Simulation summary

formula	symmetry	system	method	remark	surface energy [J/m²]	observed
matlockite (PbFCl)	-	(100) facet, 8.1 Å thick layer	PET-MAD-S 1.6 (machine-learned potential)	-	0.33	-
PtAgCu3	#160	(11-20) facet, 8.2 Å thick layer	SevenNet-0 (machine-learned potential)	-	1.35	-
ordered Hf0.5Zr0.5C	#166	(11-20) facet, 8.3 Å thick layer	PET-MAD-S 1.6 (machine-learned potential)	-	3.65	-
TiTaSi4	#13	(010) facet, 8.6 Å thick layer	PET-MAD-S 1.6 (machine-learned potential)	-	2.34	-
NiCu2Al	#166	(11-20) facet, 6.5 Å thick layer	DFT (PBEsol)	-	1.58	-
BaSi	Cmcm	(100) surface, 9.9 Å film	SCAN	doubtful: it includes the strain energy of another functional's geometry	0.85	-
rock salt AgCl	-	(001) facet, 11.2 Å thick layer	MACE-MPA-0 (machine-learned potential)	-	0.14	-
chalcopyrite AgInSe2	#122	(110) facet, 4.4 Å thick layer	DFT (PBE)	-	0.22	-
W4Ag	#139	(110) facet, 9.1 Å thick layer	DFT (PBEsol)	-	2.51	-
stishovite (SiO2)	-	(100) facet, 4.2 Å thick layer	optB88-vdW	-	1.57	SiO2 (phase not stated): mean surface energy = 0.287 J/m² (surface free energy in vacuo)
PtNiAl3	#156	(11-20) facet, 6.2 Å thick layer	DFT-LDA	doubtful: it includes the strain energy of another functional's geometry	1.77	-
KNi2Se2	#139	(100) facet, 7.8 Å thick layer	DFT (PBEsol)	-	0.43	-
CoNiSi2	#31	(100) facet, 4.7 Å thick layer	DFT-LDA	doubtful: it includes the strain energy of another functional's geometry	2.55	-
Zr3Ti2VC6	#12	(010) facet, 14.3 Å thick layer	DFT (PBE)	-	3.09	-
LaBa2TaO6	#12	(010) facet, 9.1 Å thick layer	DFT (PBEsol)	-	1.19	-
RhCo	#166	(10-11) facet, 4.5 Å thick layer	DFT (PBEsol)	-	2.53	-